First-principles data

We ran rev-vdW-DF2 on NH2_ads on nickel (111) and found that its shortest bond from adsorbate N to surface Ni is 1.92 Å and its N-H bond length within the adsorbate is 1.02 Å.

We ran rev-vdW-DF2 on HMe-amd adsorbed on Ni-terminated δ-Ni2Si(100) (axes b < a < c) (HMe-amd: N,N'-dimethylacetamidine) and found that its shortest bond from adsorbate N to surface Ni is 1.97 Å, its longest C-N bond length within the adsorbate is 1.48 Å and its C-C bond length within the adsorbate is 1.50 Å.